First-principles data

transition-state theory on r2SCAN+rVV10 run on bare (110) face of molybdenum, reaction Mo(NMe2)4 → Mo(NMe2)3* + NMe2* (Mo(NMe2)4 = tetrakis(dimethylamido)molybdenum) at a full inhibitor layer of acetic acid (bound by AcOH → C2H3O* + O* + ½ H2; 3.9 per nm²), less one molecule per cell,, surface cell area 1.54 nm², p = 10 Pa (remark: not checked against measurements; each molecule is taken to wait as the bound ion; with estimated vibrations) finished: log10 of the reverse rate constant in s⁻¹ (250 °C) = 6.1
transition-state theory on r2SCAN+rVV10 run on bare (110) face of tungsten, reaction HfCp2Me2 → Hf(C5H5)2Me* + Me* (HfCp2Me2 = bis(cyclopentadienyl)dimethylhafnium) at a full inhibitor layer of 3-hexyne (bound by hexyne → C6H9* + ½ H2; 3.4 per nm²), surface cell area 1.48 nm², p = 10 Pa (remark: not checked against measurements; a product has no bond to the surface, and might desorb; with estimated vibrations) finished: log10 of the reverse rate constant in s⁻¹ (250 °C) = -2.2
transition-state theory on HSE06-D3(BJ)//r2SCAN+rVV10 run on amorphous HfO2 surface bearing 6.7 OH groups per nm², reaction O-H* + Hf(NEtMe)4 → O-Hf(NEtMe)3* + HNEtMe (Hf(NEtMe)4 = tetrakis(ethylmethylamido)hafnium) at a full inhibitor layer of (dimethylamino)trimethylsilane (bound by SiMe3(NMe2) + H* → SiC3H9* + C2H7N; 2.5 per nm²), less one molecule per cell,, surface cell area 1.19 nm², p = 10 Pa (remark: not checked against measurements; one patch of a glass that a learned potential made; the top may be a constrained point on the way into the layer; with estimated vibrations) finished: log10 of the reverse rate constant in s⁻¹ (250 °C) = 3.6, log10 of the reaction probability per collision (250 °C) = -6.0
transition-state theory on rev-vdW-DF2//r2SCAN+rVV10 run on TiN(111), with a full layer of O in the places of the next N, and H on one O in three, reaction O-H* + RuO4 → O* and (RuO4·H)*, 0.93 nm² cell, gas at 10 Pa (remark: this method missed its lab check on sticking probabilities) finished: log10 of the reverse rate constant in s⁻¹ (250 °C) = 4.5, log10 of the reaction probability per collision (250 °C) = 0.0